compound, symmetry, functional, GaAl4N5–ScAl4N5 mixing energy (Imm2 endmembers as reference) [meV/atom]
ScGaAl8N10, Cm, HSE, 3.953